Computed values

Q: What does r²SCAN give for CaMg₂ZnN (#123) (remark: doubtful: the cell and its end members may not have kept one structure)?
A: The energy relative to the composition-weighted average of Ca₃ZnN and Mg₃ZnN in their Pm3̄m forms is 36.09 meV atom⁻¹.